Simulation summary

[transition-state theory on r2SCAN+rVV10 (no better than guessing on published processes)] TiN(111) having a complete layer of O at the next N positions with H on one O in three, as against amorphous SiO2 with 4.1 OH/nm², initial uptake of tricarbonyl(trimethylenemethane)ruthenium after the inhibitor acetic acid (100 Pa; a layer with a one-molecule gap in each cell wherever it stays), precursor at 10 Pa (remark: this method missed its lab check on sticking probabilities; first steps on ideal surfaces, not a film's selectivity; one patch of a glass that a learned potential made; the reference surface relaxed to a lower form; the slab has a lower form; this approach missed its lab check on selectivity; uptake on oxidised TiN is rough): log10(rate on oxidised TiN / rate on SiO2) at 150 °C = -0.1